Computed values

* tetragonal In2Rh4MgSc in P4/mmm: r²SCAN Re εr at 633 nm wavelength -1.3, imaginary permittivity ε″ at 633 nm 21